Computed values

r²SCAN gives ScInO3 (Ibca) an enthalpy of formation of -2.82 eV atom⁻¹.